1. (0001) face of β-Si₃N₄, starting from 6.0 F nm⁻² and 6.0 NH nm⁻², following replacement of 1.3 N nm⁻² at a ratio of 3 F per N, 1.50 nm² slab cell: r2SCAN+rVV10 (remark: a rebuilt layer, which a real surface needn't reach) broken back-bond count per simulation cell 2